DFT results

* amorphous In-Ga oxide (In:Ga = 2:1), O atom (bonded to 4 In at 2.08 to 2.28 Å), defect-free, quenched sample 1: LAK on r2SCAN geometries (remark: such values missed their lab check; a learned potential made the glass) quadrupole coupling C_Q of ¹⁷O -2.26 MHz
* low-density a-InGaZnO4 model with ρ = 5.53 g·cm⁻³, O atom (bonded to 1 In, 1 Ga and 1 Zn at 1.83 to 2.12 Å), undefected host, quenched structure no. 8: LAK on r2SCAN geometries (remark: such values missed their lab check; a learned potential made the glass) quadrupole coupling C_Q of ¹⁷O 5.18 MHz
* amorphous In-Zn mixed oxide with a molar In-to-Zn ratio of 1:3, O atom (bonded to 1 In and 3 Zn; 2.70 Å from the defect) at interstitial H (charge +1; as a hydroxyl; nearest metals Zn at 2.3 Å, In at 2.5 Å, Zn at 2.7 Å, Zn at 2.7 Å and Zn at 2.8 Å): HSE06 on r2SCAN geometries (remark: such values missed their lab check; a learned potential made the glass; includes a lasting rearrangement of the glass) quadrupole coupling C_Q of ¹⁷O -1.09 MHz
* amorphous InGaZnO_x (In/Ga/Zn molar ratio 5/1/6), O atom (bonded to 1 In and 3 Zn; 3.89 Å from the defect) at an O vacancy (charge +2; the missing O was bonded to 1 In, 1 Ga and 2 Zn; nearest metals In at 2.2 Å, Zn at 2.6 Å, Zn at 2.8 Å, Ga at 2.9 Å and Zn at 3.0 Å): r2SCAN (remark: such values missed their lab check; a learned potential made the glass; the structure isn't a minimum in HSE06) quadrupole coupling C_Q of ¹⁷O -5.41 MHz, field-gradient asymmetry η 0.28
* amorphous Ga-Zn mixed oxide with a molar Ga-to-Zn ratio of 1:1, O atom (bonded to 1 Ga and 3 Zn; 3.63 Å from the defect) at interstitial H (charge -1; as a hydroxyl; nearest metals Ga at 2.3 Å, Zn at 2.5 Å, Zn at 2.8 Å, Zn at 2.9 Å and Zn at 3.0 Å): LAK on r2SCAN geometries (remark: such values missed their lab check; a learned potential made the glass; metals trap two of the electrons, and in HSE06 such forms are almost never as stable as charge +1; includes a lasting rearrangement of the glass) quadrupole coupling C_Q of ¹⁷O -1.24 MHz
* amorphous InGaZnO_x (In/Ga/Zn molar ratio 2/1/2), O atom (bonded to 2 Ga and 1 Zn; 3.35 Å from the defect) at an O vacancy (charge +2; the missing O was bonded to 1 Ga and 3 Zn; nearest metals Ga at 1.8 Å, Zn at 2.0 Å, Zn at 2.2 Å, Zn at 2.7 Å and In at 3.6 Å): LAK on r2SCAN geometries (remark: such values missed their lab check; a learned potential made the glass) quadrupole coupling C_Q of ¹⁷O -2.02 MHz
* amorphous Ga-Zn mixed oxide with a molar Ga-to-Zn ratio of 1:5, O atom (bonded to 2 Ga and 2 Zn; 3.59 Å from the defect) at interstitial H (charge +1; as a hydroxyl; nearest metals Zn at 2.6 Å, Zn at 2.7 Å, Zn at 2.8 Å, Zn at 3.0 Å and Zn at 3.0 Å): r2SCAN (remark: such values missed their lab check; a learned potential made the glass; includes a lasting rearrangement of the glass) quadrupole coupling C_Q of ¹⁷O -1.22 MHz, field-gradient asymmetry η 0.88
* amorphous In-Zn mixed oxide with a molar In-to-Zn ratio of 1:5, O atom (neighbours Zn at 1.96 Å (which has 4 O), Zn at 1.98 Å (4 O), Zn at 2.13 Å (4 O), In at 2.17 Å (5 O); 2.84 Å from the defect) at an O vacancy (charge 0; the missing O was bonded to 4 Zn; nearest metals Zn at 1.7 Å, Zn at 1.9 Å, Zn at 2.1 Å, Zn at 2.8 Å and Zn at 2.9 Å): LAK on r2SCAN geometries (remark: such values missed their lab check; a learned potential made the glass; it may ionize in a larger cell; the sign means little, as η is near 1) quadrupole coupling C_Q of ¹⁷O -4.07 MHz, field-gradient asymmetry η 0.99
* amorphous In-Ga-Zn oxide (In:Ga:Zn = 1:1:2), O atom (neighbours Ga at 1.87 Å (which has 4 O), In at 2.09 Å (6 O), Zn at 2.12 Å (4 O), In at 2.29 Å (6 O); 3.66 Å from the defect) at interstitial H (charge -1; as H on metal; nearest metals Ga at 1.6 Å, Zn at 2.1 Å, Ga at 2.6 Å, Zn at 2.7 Å and Ga at 3.1 Å): r2SCAN (remark: such values missed their lab check; a learned potential made the glass; usually not the lowest form at this charge) quadrupole coupling C_Q of ¹⁷O 2.43 MHz, field-gradient asymmetry η 0.79
* amorphous In-Ga mixed oxide with a molar In-to-Ga ratio of 3:1, O atom (bonded to 4 In; 2.14 Å from the defect) at interstitial H (charge -1; as H on metal; nearest metals Ga at 1.5 Å, In at 2.3 Å, In at 2.5 Å, In at 3.3 Å and Ga at 3.4 Å): LAK on r2SCAN geometries (remark: such values missed their lab check; a learned potential made the glass; usually not the lowest form at this charge; includes a lasting rearrangement of the glass) quadrupole coupling C_Q of ¹⁷O -2.52 MHz
* amorphous InGaZnO_x (In/Ga/Zn molar ratio 3/1/2), O atom (bonded to 1 In, 1 Ga and 2 Zn; 3.50 Å from the defect) at interstitial H (charge -1; as a hydroxyl; nearest metals Zn at 2.5 Å, Ga at 2.6 Å, Zn at 2.6 Å, Zn at 2.6 Å and In at 2.7 Å): LAK on r2SCAN geometries (remark: such values missed their lab check; a learned potential made the glass; it may ionize in a larger cell; metals trap two of the electrons, and in HSE06 such forms are almost never as stable as charge +1; includes a lasting rearrangement of the glass) quadrupole coupling C_Q of ¹⁷O -3.26 MHz
* amorphous InGaZnO_x (In/Ga/Zn molar ratio 10/1/1), O atom (bonded to 4 In; 3.49 Å from the defect) at an O vacancy (charge 0; the missing O was bonded to 3 In; nearest metals In at 1.5 Å, In at 1.9 Å, In at 2.6 Å, In at 3.0 Å and In at 3.5 Å): HSE06 on r2SCAN geometries (remark: such values missed their lab check; a learned potential made the glass) quadrupole coupling C_Q of ¹⁷O 2.42 MHz
* glassy Ga2O3, O atom (bonded to 3 Ga; 3.38 Å from the defect) at interstitial H (charge +1; as a hydroxyl; nearest metals Ga at 2.3 Å, Ga at 2.3 Å, Ga at 2.8 Å, Ga at 2.8 Å and Ga at 3.2 Å): r2SCAN (remark: such values missed their lab check; a learned potential made the glass) quadrupole coupling C_Q of ¹⁷O 5.96 MHz, field-gradient asymmetry η 0.17
* amorphous InGaZnO_x (In/Ga/Zn molar ratio 2/1/3), O atom (bonded to 3 In and 1 Zn; 2.89 Å from the defect) at interstitial H (charge -1; as a hydroxyl; nearest metals Zn at 2.5 Å, Zn at 2.5 Å, Zn at 2.6 Å, In at 2.7 Å and In at 2.7 Å): LAK on r2SCAN geometries (remark: such values missed their lab check; a learned potential made the glass; metals trap two of the electrons, and in HSE06 such forms are almost never as stable as charge +1; includes a lasting rearrangement of the glass) quadrupole coupling C_Q of ¹⁷O 3.28 MHz
* amorphous In-Ga oxide (In:Ga = 1:5), O atom (bonded to 4 Ga; to 3 Ga without the defect; 3.39 Å from the defect) at an O vacancy holding one H (charge +1; as H on metal; the missing O was bonded to 3 Ga; nearest metals Ga at 2.0 Å, Ga at 2.2 Å, Ga at 2.7 Å, Ga at 3.0 Å and Ga at 3.3 Å): r2SCAN (remark: such values missed their lab check; a learned potential made the glass; includes a lasting rearrangement of the glass; the sign means little, as η is near 1) quadrupole coupling C_Q of ¹⁷O 2.96 MHz, field-gradient asymmetry η 0.90
* amorphous InGaZnO_x (In/Ga/Zn molar ratio 4/1/1), O atom (bonded to 1 In, 1 Ga and 2 Zn at 1.84 to 2.31 Å), undefected host, quenched structure no. 1: HSE06 on r2SCAN geometries (remark: such values missed their lab check; a learned potential made the glass) quadrupole coupling C_Q of ¹⁷O 3.80 MHz
* amorphous Ga-Zn mixed oxide with a molar Ga-to-Zn ratio of 5:1, O atom (bonded to 3 Ga and 1 Zn; 2.80 Å from the defect) at an O vacancy (charge +2; the missing O was bonded to 1 Ga and 2 Zn; nearest metals Ga at 2.3 Å, Zn at 2.9 Å, Ga at 2.9 Å, Zn at 2.9 Å and Ga at 3.3 Å): HSE06 on r2SCAN geometries (remark: such values missed their lab check; a learned potential made the glass) quadrupole coupling C_Q of ¹⁷O 3.57 MHz
* amorphous InGaZnO_x (In/Ga/Zn molar ratio 2/1/1), O atom (bonded to 2 In and 2 Ga; 3.49 Å from the defect) at interstitial H (charge +1; as a hydroxyl; nearest metals Zn at 2.3 Å, Zn at 2.3 Å, In at 2.6 Å, Ga at 2.8 Å and In at 3.0 Å): r2SCAN (remark: such values missed their lab check; a learned potential made the glass) quadrupole coupling C_Q of ¹⁷O -2.97 MHz, field-gradient asymmetry η 0.85
* amorphous InGaZnO_x (In/Ga/Zn molar ratio 1/2/1), O atom (bonded to 4 In at 2.05 to 2.28 Å), undefected host, quenched structure no. 3: HSE06 on r2SCAN geometries (remark: such values missed their lab check; a learned potential made the glass) quadrupole coupling C_Q of ¹⁷O 2.09 MHz
* amorphous In-Ga mixed oxide with a molar In-to-Ga ratio of 1:2, O atom (bonded to 2 In and 2 Ga; 2.49 Å from the defect) at interstitial H (charge -1; as a hydroxyl; nearest metals Ga at 2.3 Å, Ga at 2.5 Å, In at 2.7 Å, Ga at 2.9 Å and In at 3.1 Å): r2SCAN (remark: such values missed their lab check; a learned potential made the glass; metals trap two of the electrons, and in HSE06 such forms are almost never as stable as charge +1) quadrupole coupling C_Q of ¹⁷O 3.46 MHz, field-gradient asymmetry η 0.55
* amorphous In-Ga mixed oxide with a molar In-to-Ga ratio of 1:1, O atom (bonded to 4 In; 2.64 Å from the defect) at interstitial H (charge -1; as a hydroxyl; nearest metals In at 2.4 Å, In at 2.5 Å, Ga at 2.8 Å, In at 2.9 Å and In at 3.0 Å): HSE06 on r2SCAN geometries (remark: such values missed their lab check; a learned potential made the glass; it may ionize in a larger cell; metals trap two of the electrons, and in HSE06 such forms are almost never as stable as charge +1; includes a lasting rearrangement of the glass) quadrupole coupling C_Q of ¹⁷O 3.76 MHz
* amorphous In-Zn mixed oxide with a molar In-to-Zn ratio of 5:1, O atom (bonded to 4 In; 3.89 Å from the defect) at interstitial H (charge -1; as a hydroxyl; nearest metals In at 2.7 Å, In at 2.8 Å, In at 2.8 Å, In at 2.8 Å and In at 2.9 Å): LAK on r2SCAN geometries (remark: such values missed their lab check; a learned potential made the glass; metals trap two of the electrons, and in HSE06 such forms are almost never as stable as charge +1; includes a lasting rearrangement of the glass; the sign means little, as η is near 1) quadrupole coupling C_Q of ¹⁷O 1.71 MHz
* amorphous InGaZnO_x (In/Ga/Zn molar ratio 1/3/2), O atom (bonded to 1 In and 2 Ga; to 1 In and 3 Ga without the defect; 3.88 Å from the defect) at interstitial H (charge -1; as a hydroxyl; nearest metals Ga at 2.3 Å, Zn at 2.5 Å, Ga at 2.8 Å, Zn at 2.8 Å and Ga at 2.9 Å): r2SCAN (remark: such values missed their lab check; a learned potential made the glass; metals trap two of the electrons, and in HSE06 such forms are almost never as stable as charge +1; the sign means little, as η is near 1) quadrupole coupling C_Q of ¹⁷O -1.55 MHz, field-gradient asymmetry η 0.94